DFT results

crystal	space group	case	theory	remark	result
monoclinic AlNbO4	C2/m, No. 12	Hf(Al), x_Hf = 25%	r2SCAN meta-GGA	-	total magnetization of the cell 1 μB
ScRuPtSn	I-4m2, No. 119	neutral Pt(Sn), 32-site supercell, all Δμ = 0 relative to the elemental phases	rev-vdW-DF2	doubtful: it includes the strain energy of another functional's geometry	defect formation energy 0.7 eV
W4Mo4Cr (0 1 0) surface	Fmmm, No. 69	18.7 Å slab	r2SCAN meta-GGA	-	γ_surf 3.5 J/m²
Al3PAs2	Pm, No. 6	neutral V(As) (site 3 of 4), cell size N_atoms = 48	revTPSS	-	total magnetization of the cell 1 μB; highest spin moment of any atom 0.094 μB
LaScAgGa (1 1 0) surface	F-43m, No. 216	7.6 Å slab	HSE06 hybrid DFT	-	calculated bandgap energy 0.0 eV
In2Ga6Se7S	P3m1, No. 156	neutral V(Se) (site 3 of 7), 48-site supercell, all Δμ = 0 relative to the elemental phases	PET-OMat-S+D3(BJ) (machine-learned potential)	-	defect formation energy 2.9 eV
Sc2CoSnO6	R3, No. 146	-	r2SCAN meta-GGA	-	lattice parameter a 5.299 Å; lattice parameter c 14.23 Å
SrZn11	I41/amd, No. 141	-	optB88-vdW	doubtful: it includes the strain energy of another functional's geometry	enthalpy of formation -0.2 eV atom⁻¹